Computed values

| Compound | Space group | Theory | Lowest optical phonon at the zone centre (negative if imaginary) [cm⁻¹] |
|---|---|---|---|
| Al2AsInP2 | No. 186 | PET-OMat-S (machine-learned potential) | 33.28 |
| CHfSbZr | No. 164 | PBEsol | 69.20 |
| Ag2CdSSe3Si | No. 8 | PBEsol | 28.81 |
| intermetallic IrNi5Zn6 | No. 65 | PBEsol | 53.03 |
| Sr2PbSnO6 (strontium lead tin oxide) | No. 14 | MACE-MPA-0+D3(BJ) (machine-learned potential) | 73.67 |
| intermetallic Ti2TaMn3 | No. 123 | PBEsol | 92.96 |
| AlCaN3Si | No. 4 | PET-OMAD-S (machine-learned potential) | 180.9 |
| Ca4GeS5 | No. 79 | PET-OMat-S (machine-learned potential) | 65.77 |
| intermetallic Y2Sc3 | No. 139 | PET-OMAD-S (machine-learned potential) | 80.48 |
| intermetallic Ti2FeIn | No. 123 | SevenNet-0 (machine-learned potential) | 84.34 |
| intermetallic Mg2HfGa5 | No. 139 | PET-OMAD-S (machine-learned potential) | 79.70 |
| Ta2W3 | P4/mmm | EAM (force field) | 52.94 |